Calculated properties

* tetragonal NaAuCO3 (space group P4/mcc): r2SCAN E_form -1.26 eV atom⁻¹
* monoclinic Sc2TiTaN5 (space group Cm): PBEsol E_form -1.64 eV atom⁻¹
* cubic GdMgPd2 (space group Fm-3m): PBE E_form -0.75 eV atom⁻¹
* HfNb3BeB3 (space group Pmm2): r2SCAN E_form -0.67 eV atom⁻¹
* anti-K2NiF4-type Ca4As2O: r2SCAN E_form -1.95 eV atom⁻¹
* tetragonal NaBC2O6 (space group I-42d): r2SCAN E_form -1.76 eV atom⁻¹
* tetragonal Fe2VSb3O12 (space group I4_1md): r2SCAN+U E_form -1.83 eV atom⁻¹
* monoclinic Th5B2C2 (space group P2/m): r2SCAN E_form -0.37 eV atom⁻¹
* hexagonal RbF (rubidium fluoride) (space group P6_3/mmc): r2SCAN E_form -2.86 eV atom⁻¹; vs experimental value: RbF (Fm-3m): formation enthalpy -549.3 kJ/mol (298 K)
* H4POCl (space group Cm): r2SCAN+D4 E_form -0.58 eV atom⁻¹
* Mn4Ni3Cu3Si2 (space group Amm2): r2SCAN E_form -0.33 eV atom⁻¹
* cubic Ni9Se6S2 (space group Fm-3m): PBE E_form -0.31 eV atom⁻¹
* hexagonal Ta3Co2Ge3C (space group P6_3/mcm): r2SCAN E_form -0.25 eV atom⁻¹
* LiHS (space group Ama2): r2SCAN E_form -0.87 eV atom⁻¹; vs experimental value: LiHS (phase not stated): formation enthalpy -254.4 kJ/mol
* triclinic Tl2SiS3 (space group P-1): r2SCAN+rVV10 E_form -0.66 eV atom⁻¹
* orthorhombic RbBa2I5 (space group Cmcm): PBE E_form -1.72 eV atom⁻¹